A freestanding 1.06 nm (100) film of TiN in Fm-3m, #225 (5 atomic layers, with 5.6 H atoms/nm² adsorbed in an ordered layer on the top face) was studied in PBEsol on rescaled r2SCAN geometries (remark: not checked against measurements), where its adsorption energy per H atom relative to ½ H2 (negative = bound, no ZPE) equals 0.58 eV.